Computed values

* NaAuO2 (C2/m), (100) surface, 11.9 Å film: PBE0@PBE ionization potential 7.23 eV
* (11-20) lonsdaleite Ge surface, H-passivated thin film, t = 8.0 Å: GGA-PBEsol ionization potential 4.64 eV
* (11-20) InGaNSb surface (No. 156), slab thickness = 3.9 Å: LDA ionization potential 5.02 eV
* (001) alpha-cristobalite SiO2 surface, slab thickness = 7.0 Å: GGA-PBEsol ionization potential 8.07 eV [experimental value: SiO2 (amorphous): ionisation energy 9.4 eV]
* (11-20) Ga2Al2N3P surface (No. 156), slab thickness = 5.0 Å: GGA-PBE ionization potential 5.19 eV
* (11-20) ordered Mg0.5Zn0.5O surface (No. 156), slab thickness = 8.2 Å: GGA-PBE ionization potential 5.71 eV
* (0001) alpha-Rh2O3 surface, slab thickness = 7.0 Å: GGA-PBE ionization potential 4.88 eV
* ordered W0.5Mo0.5Se2 (No. 12), isolated sheet, thickness of 2 layers: optB88-vdW ionization potential 5.18 eV
* (100) PbSiO4 surface (No. 31), slab thickness = 6.0 Å: HSE06@PBE ionization potential 8.82 eV
* (010) SnSi5 surface (No. 44), H-passivated thin film, t = 5.9 Å: LDA ionization potential 4.47 eV
* WO2 (No. 194), isolated sheet, thickness of 2 layers: rev-vdW-DF2 ionization potential 6.49 eV
* GeSb2Se2Te2 (No. 160), isolated sheet, 1-layer slab: LDA (remark: doubtful) ionization potential 4.64 eV